DFT results

amorphous Ga-Zn-O with Ga:Zn = 5:1, O atom (neighbours Ga at 1.82 Å (which has 3 O), Ga at 1.86 Å (4 O), Ga at 2.35 Å (5 O); 2.84 Å from the defect) at an O vacancy holding one H (charge 0; as H on metal; the missing O was bonded to 3 Ga and 1 Zn; nearest metals Ga at 1.6 Å, Ga at 1.9 Å, Ga at 2.3 Å, Zn at 2.7 Å and Ga at 3.4 Å) / r²SCAN (remark: not checked against measurements; a learned potential made the glass; this form is never the stable one in HSE06) / isotropic ¹⁷O hyperfine coupling: -67.0 MHz / principal ¹⁷O hyperfine value (smallest in size): -46.0 MHz / principal ¹⁷O hyperfine value (middle in size): -47.0 MHz / principal ¹⁷O hyperfine value (largest in size): -110 MHz
a-InGaZnO4 (cooling rate 270 K/ps), In atom (bonded to 4 O; to 5 O without the defect; 2.55 Å from the defect) at an O vacancy (charge 0; the missing O was bonded to 1 In and 2 Zn; nearest metals Zn at 1.7 Å, Zn at 1.7 Å, In at 2.5 Å, Ga at 3.6 Å and Zn at 3.6 Å) / HSE06 on r2SCAN geometries (remark: such values missed their lab check, which had only other elements; a learned potential made the glass) / quadrupole coupling C_Q of ¹¹⁵In: -341 MHz
reaction Ni(Cp)* + H* → Ni* + CpH* on Al/Ni-terminated NiAl(110) / rev-vdW-DF2 (remark: this method missed its lab check; the saddle is only one stage's, and another may be higher; DFT didn't follow the whole path) / activation barrier from the separately adsorbed reactants: 2.56 eV
gas-phase reaction InMe2(OiPr) + H2O → InMe(OH)(OiPr) + CH4 / ωB97M(2)//PBE0-D3(BJ) (remark: not checked against measurements) / reaction enthalpy at 298 K: -55.8 kJ/mol
tetragonal KNbO3(001) thin film (space group P4mm) with iridium (001) top and bottom electrodes shorted together, 17 cation planes thick, ending in KO, fcc Ir strained to fit the film, abrupt single-domain model, planes counted from the interface that the polarization points away from / r2SCAN+rVV10 (remark: not checked against measurements) / density of states at the Fermi level in cation plane 7: 4.6e-06 per eV per cation / density of states at the Fermi level in cation plane 8: 5.1e-05 per eV per cation / density of states at the Fermi level in cation plane 9: 1.3e-06 per eV per cation / density of states at the Fermi level in cation plane 10: 0.00012 per eV per cation / density of states at the Fermi level in cation plane 11: 5.9e-06 per eV per cation / density of states at the Fermi level in cation plane 12: 0.00099 per eV per cation
β-gallium oxide, vacancy on the gallium sublattice complexed with a titanium-for-gallium substitution, charge 0, spin 1, on the Ga site with 4 O at a mean 1.84 Å and the Ga site with 4 O at a mean 1.84 Å, about C2h symmetry, nucleus: Ga with 6 O at 1.92 to 2.08 Å, 1.98 Å from the atom with the most spin, mean of 4 alike / DD-PBE0 on HSE06 geometries / quadrupole coupling eQVzz/h of ⁶⁹Ga: 12.0 MHz / net spin on the atom (in its Voronoi cell): -0.006 electrons
clean monoclinic ZrO2(-111) slab, C atom (bonded to 2 H, N and C; one of 3 alike) of intact adsorbed Hf(NEtMe)4, coverage = 0.75/nm2 / r2SCAN+rVV10 / bond length C-H: 1.10 Å / bond length C-N: 1.46 Å / bond length C-C: 1.53 Å / height above the adsorbate-free surface's top heavy atom: 4.0 Å
gaseous SbMe2(SMe), name: (methanethiolato)dimethylantimony / binary-encounter-Bethe (BEB) theory on Hartree-Fock orbitals with an ωB97M-V threshold (remark: not checked against measurements) / peak total electron-impact ionization cross section: 17.4 Å² / electron energy at the peak of the ionization cross section: 64 eV
polar Pca2₁ HfO2 containing Gd on 6.25% of cation sites together with compensating O-site vacancies on 1.56% of O sites, fully relaxed, single Hf30Gd2O63 SQS / LDA (remark: not checked against measurements) / lattice constant a: 5.199 Å / lattice constant b: 4.996 Å / lattice constant c: 5.029 Å
AlN(10-10) with 1 ML NH2 atop surface Al and 1 ML H atop surface N (one per site), band of the Al-N stretch of NH2 bonded to Al (mixed with the rock of NH2 bonded to Al; motion of the slab's own bonds; the higher in wavenumber of 2 such; one mode per cell) at the reacting site before the step N-H* + MoO2Cl2 → N-MoO2Cl* + HCl, computational cell 0.9 nm² in area / rev-vdW-DF2 (remark: not checked against measurements) / infrared intensity (per cell, field normal to the surface): 2.8 km/mol
amorphous Ga-Zn-O with Ga:Zn = 1:2, O atom (bonded to 1 Ga and 3 Zn; 3.94 Å from the defect) at an O vacancy holding one H (charge +1; as H on metal; the missing O was bonded to 2 Ga and 1 Zn; nearest metals Ga at 1.8 Å, Zn at 1.9 Å, Zn at 2.5 Å, Ga at 3.2 Å and Zn at 3.6 Å) / LAK on r2SCAN geometries (remark: such values missed their lab check; a learned potential made the glass; includes a lasting rearrangement of the glass) / quadrupole coupling C_Q of ¹⁷O: -0.88 MHz
(101)-oriented α-cristobalite SiO2 with 4.9 single surface silanol groups per square nanometer, etch step (*O)SiF3 + HF(g) → *OH + SiF4(g) (HF breaking the last Si-O back bond), simulation box with 1.63 nm² in-plane area / HSE06-D3(BJ)//r2SCAN+rVV10 (remark: r2SCAN+rVV10 missed its lab check on barriers) / activation barrier (from the adsorbed state): 1.25 eV / transition-state energy (relative to the separated reactants): 0.70 eV / reverse barrier (from the adsorbed products): 0.97 eV
N(CH3)2 adlayer on the Ru/Si-terminated RuSi(110) surface (CsCl structure), slab area 0.97 × 10⁻¹⁴ cm² per cell / rev-vdW-DF2 (remark: not checked against measurements; the surface itself rearranges) / mean formation energy per adsorbate (6.2 per nm², against CH4(g), NH3(g) and H2(g)): 2.14 eV
CH3C/TaSi2(10-12) (Si-terminated) / RPBE//rev-vdW-DF2 (remark: the same calculation in rev-vdW-DF2 missed its lab check) / formation energy (against CH4(g) and H2(g)): 2.03 eV
gaseous AlMe3(PH3), name: trimethyl(phosphine)aluminium / binary-encounter-Bethe (BEB) theory on Hartree-Fock orbitals with an ωB97M-V threshold (remark: not checked against measurements) / total electron-impact ionization cross section at 10 eV: 0.294 Å² / total electron-impact ionization cross section at 12 eV: 1.13 Å² / total electron-impact ionization cross section at 15 eV: 2.94 Å² / total electron-impact ionization cross section at 20 eV: 7.30 Å² / total electron-impact ionization cross section at 30 eV: 12.9 Å² / total electron-impact ionization cross section at 50 eV: 17.0 Å²
amorphous In-Zn-O with In:Zn = 1:1, O atom (of those within 4 Å) whose 1s level changes most at an O vacancy (charge 0) / HSE06 on r2SCAN geometries (remark: such values missed their lab check; a learned potential made the glass; some sites may ionize in a larger cell; some sites aren't minima in HSE06; some sites include a lasting rearrangement of the glass) / size of the quadrupole coupling C_Q of ¹⁷O (mean over 15 sites): 2.65 MHz / size of the quadrupole coupling C_Q of ¹⁷O (lowest of 15 sites): 1.26 MHz / size of the quadrupole coupling C_Q of ¹⁷O (highest of 15 sites): 3.80 MHz / scatter (1σ) of the size of the quadrupole coupling C_Q of ¹⁷O (over 15 sites): 0.79 MHz / size of the quadrupole coupling C_Q of ¹⁷O (mean over the 5 sites where it's bonded to 2 In and 2 Zn): 2.92 MHz / size of the quadrupole coupling C_Q of ¹⁷O (mean over the 5 sites where it's bonded to 1 In and 3 Zn): 2.11 MHz
the product complex of the gas-phase oxygen transfer Ru(PhEt) + N2O → RuO(PhEt) + N2, triplet; PhEt: ethylbenzene / r2SCAN-D4//ωB97X-D3(BJ) (ωB97X-V for some structures) (remark: not checked against measurements) / enthalpy at 298 K relative to the separated reactants: -332.3 kJ/mol
H loss from CH3CH* to give CH2CH* and H* on Si-terminated C49-TiSi2(021) (a axis shortest, b axis longest) / RPBE//rev-vdW-DF2 / activation barrier from the adsorbed reactant: 0.77 eV
isolated Ar⁰–Sc⁰ atom pair, lowest-lying state found, unrestricted orbitals / scalar-relativistic r2SCAN / expectation value of S² (1.8 Å apart): 0.82 / expectation value of S² (2 Å apart): 0.90 / expectation value of S² (2.2 Å apart): 0.97 / expectation value of S² (2.4 Å apart): 1.24 / expectation value of S² (2.6 Å apart): 1.25 / expectation value of S² (2.8 Å apart): 1.26
Ti on Hf's site in a stack of monoclinic HfO2(001) between TiN(111) electrodes, 2.8 Å from the electrode's outer plane at interface 1, at a site bonded to 6 O, 6.3×10¹³ per cm² / r²SCAN (remark: one site in one model; not checked against measurements) / formation energy at the electrode's Fermi level (against hcp Ti and hcp Hf): 0.73 eV
aqueous cleavage of the Ge-Si bond of GeH2-Si on an edge of a ten-atom cage cut from silicon and capped with H, as on a (100) face, with Si elsewhere (a cluster model of SiGe) by HF, 1 M etchant, +3 explicit H2O, direct reaction, no adduct formed / ωB97M-V/C-PCM//B3LYP-D4 (remark: this method missed its lab check; the change with temperature is unreliable; ωB97M-V's barriers for Ge and SiGe are far above those from measured etch rates) / log10 of the Eyring rate per bond in s⁻¹ (80 °C, 1 mol/L of etchant): -16.6
an adlayer of OH on Ir(111), 1.03 nm² cell / RPBE//rev-vdW-DF2 / mean formation energy per adsorbate (1.0 per nm², against H2O(g) and H2(g)): 0.67 eV / mean formation energy per adsorbate (15.5 per nm², against H2O(g) and H2(g)): 0.47 eV
gaseous RuOBr3, name: tribromooxoruthenium / ωB97M-V//ωB97X-D3(BJ) / change in the cation's energy on relaxing from the neutral's geometry: -0.21 eV / change in the anion's energy on relaxing from the neutral's geometry: -0.36 eV
an isolated pair of neutral Cd and Bi atoms, lowest electronic state found, spin-unrestricted / scalar-relativistic r2SCAN / expectation value of S² (1.5 Å apart): 0.76 / expectation value of S² (1.6 Å apart): 0.76 / expectation value of S² (1.8 Å apart): 0.76 / expectation value of S² (2 Å apart): 0.76 / expectation value of S² (2.2 Å apart): 0.76 / expectation value of S² (2.4 Å apart): 0.76